DFT results

Crystal, Symmetry, System, Functional, Surface formation energy [J/m2]
wolframite-type FeWO4 (010), -, -, r2SCAN, 0.61
orthorhombic Ba3Al2N4 (100), Pnna, -, r2SCAN, 0.91
orthorhombic TaRhGe (101), Pnma, -, r2SCAN, 2.38
ErSiH, Cmcm, (001) surface, r2SCAN, 1.17